1. monoclinic HfO₂, lutetium-on-hafnium substitution (Lu_Hf), charge +1, spin 1, about C1 symmetry, nucleus: Hf with 7 O at 2.04 to 2.23 Å, 2.14 Å from the atom with the most spin: r2SCAN on HSE06 geometries (remark: a lower, rearranged state exists; the isotropic part lacks core polarization) isotropic ¹⁷⁷Hf hyperfine coupling a -10.0 MHz, axial ¹⁷⁷Hf hyperfine coupling b (A∥ = a + 2b) -0.35 MHz